We ran HSEsol on Na₂LiGa₃S₃Se₃ (space group P31m) (33% unlike-species pairs, P31m ordering) (remark: doubtful: it includes the strain energy of another functional's geometry) and found that its ΔE relative to the P31m ordered structure (67% unlike pairs) is -5.404 meV per atom. When In₂GaAl₃N₆ (space group P31m) (33% unlike-species pairs, P31m ordering) is calculated with PBEsol+D3(BJ) (remark: doubtful: it includes the strain energy of another functional's geometry), the ΔE relative to the P31m ordered structure (67% unlike pairs) is 8.648 meV per atom. We ran LDA on Ga₃Al₃As₂PSb₃ (space group P31m) (33% unlike-species pairs, P31m ordering) (remark: doubtful: it includes the strain energy of another functional's geometry) and found that its ΔE relative to the P31m ordered structure (67% unlike pairs) is 1.911 meV per atom. We ran LDA on Mg3SiGe2N6 (space group P31m) (P31m order with 33% unlike pairs) (remark: doubtful: it includes the strain energy of another functional's geometry) and found that its ΔE relative to the P31m ordered structure (67% unlike pairs) is 7.771 meV per atom.